* isolated slab of 6 cation layers cleaved from bulk rutile TiO₂ (P42/mnm) along the (100) plane, 2×2 cell, with 1 × (O replaced by 2 F) on each face per 54 Å² cell: PBEsol on r²SCAN+rVV10 geometries (remark: not checked against measurements) surface energy (mean of both faces, relative to the crystal and free HF and H2O at 0 K) 0.4 J/m2, energy change from the bare film (per O replaced by 2 F, taking up HF and giving off H2O, negative if favorable) -1.404 eV, magnitude of the difference between its faces' vacuum levels 0.03 eV
* isolated slab of 6 cation layers cleaved from bulk rutile SnO₂ (P42/mnm) along the (101) plane, HCl coverage of 1 per 27 Å² on each side: r²SCAN on r²SCAN+rVV10 geometries (remark: not checked against measurements) surface energy (mean of both faces, relative to the crystal and free HCl at 0 K) 0.5 J/m2, energy relative to the bulk rutile (P42/mnm) phase and free HCl at 0 K 143.0 meV per cation, energy change from the bare film (per HCl taken up, negative if favorable) -2.066 eV
* AlRu in Pm-3m, no. 221, (2 2 -1) facet, unreconstructed stepped surface with (110) terraces, edge termination favoured by PBEsol at midpoint chemical potentials, minimum coordination number 7 (on Al), Al-enriched by 0.5 atoms per period vs. bulk and terraces: LDA on rescaled PBEsol geometries (remark: not checked against measurements) surface energy (chemical potentials midway between the pure elements' limits) 2.6 J/m2
* Pca2_1 ZrO₂ (001) slab in vacuum (6 cation layers), polar axis c, in-plane lattice relaxed, with areas as cut, with 1 × (OH⁻ added on the positive face and H⁺ added on the negative face) per 27 Å² cell: r²SCAN on r²SCAN+rVV10 geometries (remark: not checked against measurements) surface energy (mean of both faces, relative to the crystal and free H2O at 0 K) 1.2 J/m2, energy relative to the bulk monoclinic (P21/c) phase and free H2O at 0 K 381.9 meV per cation, energy of the crystal that it was cut from relative to the bulk monoclinic (P21/c) phase 50.0 meV per cation
* free-standing (111) slab of monoclinic (P21/c) HfO₂ with 5 cation layers, HF coverage of 4 per 49 Å² on each side: r²SCAN on r²SCAN+rVV10 geometries (remark: not checked against measurements) surface energy (mean of both faces, relative to the crystal and free HF at 0 K) -0.9 J/m2, energy relative to the bulk monoclinic (P21/c) phase and free HF at 0 K -277.9 meV per cation, energy change from the bare film (per HF taken up, negative if favorable) -1.822 eV
* Pca2_1 Hf₀.₅Zr₀.₅O₂ (010) slab in vacuum (8 cation layers), c-axis polarization, alternating hafnium and zirconium planes, uncovered surfaces: LDA on r²SCAN+rVV10 geometries (remark: not checked against measurements) surface energy (mean of both faces) 2.0 J/m2, energy relative to the bulk monoclinic (P21/c) phase 462.6 meV per cation, energy of the crystal that it was cut from relative to the bulk monoclinic (P21/c) phase 43.3 meV per cation, magnitude of the difference between its faces' vacuum levels 0.00 eV
* CuAl2 in I4/mcm, (100) surface, outer planes as cut: Al2/Cu2/Al2/Al2 at depths of 0.0/1.0/1.9/3.0 Å, axes: 6.0 × 6.0 × 4.9 Å: r²SCAN+rVV10//rev-vdW-DF2 (remark: not checked against measurements; in this method the crystal is unstable against its neighbouring phases) surface energy 1.6 J/m2
* freestanding (0001)-oriented film of wurtzite GaN (P63mc, 3 cation layers thick), (2×2) cell, F⁻(ads) on the + face, H⁺(ads) on the − face, 3 of each per 35 Å²: r²SCAN+rVV10 (remark: not checked against measurements) surface energy (mean of both faces, relative to the crystal and free HF at 0 K) 0.2 J/m2, energy relative to the bulk wurtzite (P63mc) phase and free HF at 0 K 88.4 meV per cation